First-principles data

initially bare Si(111), with adatoms and rest atoms (2×2), after adsorbing 1.3 Cl per nm², 1.53 nm² cell by r2SCAN+rVV10 => number of broken back bonds in the cell 0
monoclinic zirconia [P21/c, #14], F–Ga defect pair (F(O)–Ga(Zr)), charge -1, spin 1/2, on the O site with 3 Zr at a mean 2.09 Å, about C1 symmetry, nucleus: O with 3 Zr at 2.08 to 2.18 Å, 2.48 Å from the atom with the most spin by HSE06 (remark: this charge is never the stable one) => principal ¹⁷O hyperfine value (smallest in size) -35.6 MHz, principal ¹⁷O hyperfine value (middle in size) -35.7 MHz, principal ¹⁷O hyperfine value (largest in size) -45.1 MHz, core-polarization part of the isotropic ¹⁷O hyperfine coupling 1.64 MHz